| formula | case | functional | remark | ⁶⁹Ga isotropic hyperfine coupling [MHz] | axial hyperfine coupling constant b of ⁶⁹Ga (with A∥ = a + 2b) [MHz] |
|---|---|---|---|---|---|
| α-gallium nitride | complex of gallium-site cadmium and gallium-site cadmium, charge +1, spin 3/2, about C1 symmetry, nucleus: Ga with 4 N at 1.90 to 1.96 Å, 4.09 Å from the atom with the most spin | DD-PBE0 on HSE06 geometries | the isotropic part lacks core polarization | -32.4 | 0.96 |
| monoclinic gallium oxide | complex of gallium-site zinc and gallium-site hafnium, charge +1, spin 1/2, on the Ga site with 4 O at a mean 1.84 Å and the Ga site with 6 O at a mean 2.00 Å, about C1 symmetry, nucleus: Ga with 6 O at 1.92 to 2.06 Å, 2.02 Å from the atom with the most spin | PBEsol on HSE06 geometries | the isotropic part lacks core polarization | -43.0 | -0.15 |